| Formula | Case | Theory | Mo-N distance in the transition state (breaking bond) [Å] | Magnitude of the transition state's imaginary frequency (rigid slab) [cm-1] | Net Bader charge on the adsorbate in the transition state [e] | Zero-point correction to the forward barrier [eV] |
|---|---|---|---|---|---|---|
| reaction Mo(N(CH3)2)4* → Mo(N(CH3)2)3* + N(CH3)2* on Mo(110) precovered with 11.4 H per nm² | 1.75 nm² surface supercell | rev-vdW-DF2 | 2.74 | 69 | -0.68 | -0.03 |